Simulation summary

Formula; Space group; Case; Method; Magnetic moment [μB per atom]
IrCo; P-3m1; -; HISS; 1.1
TmPtP; P-6m2; -; PBEsol+U+SOC; 0.6
tetragonal K2MnCl4Br2; I4/mmm; -; r2SCAN+rVV10; 0.3
Fe-Pt-Ni compound FePtNi; -; (100)-cut slab, about 8 Å thick (on the ordered crystal's own axes); DFT (r2SCAN); 1.4